Calculated properties

r2SCAN with HSE06 band edges run on stillwellite-type barium borophosphate, B-site vacancy finished: ε(+/0) − Ev = 1.43 eV, Ec − ε(+/0) = 6.10 eV, ε(0/2−) − Ev = 2.38 eV, Ec − ε(0/2−) = 5.15 eV, ε(2−/3−) − Ev = 3.12 eV, Ec − ε(2−/3−) = 4.41 eV